Within HSE, Ga3 Na3 Se8 Si1 (No. 89) is found to have a theoretical minimum direct band gap of 2.73 eV. Within HSE, Cd1 Ge1 O5 Sn1 (No. 15) is found to have a theoretical minimum direct band gap of 3.53 eV, a theoretical SOC-corrected band gap of 3.49 eV, a density of 6.16 g cm⁻³ and an E_hull (compound itself excluded from the hull) of 2 meV per atom. Within HSE, Ge2 Mn1 O9 Sr3 (No. 164) is found to have a theoretical minimum direct band gap of 2.41 eV. Within HSE, wolframite-type InVO₄ (No. 13) is found to have a theoretical minimum direct band gap of 3.04 eV.